Mo(110) (clean surface), Cl atom (in Cl3OW; bonded to W, and to 3 Mo of the surface) of reacted WOCl4 (split into Cl3OW (on Mo) and Cl (on Mo)), adsorption density 0.89 nm⁻² / RPBE ΔSCF on r²SCAN+rVV10 geometries (remark: its lab check passed, but had no case like this; other products may be lower) / BE(Cl 2p3/2) relative to the Fermi edge with single-line experimental calibration: 199.64 eV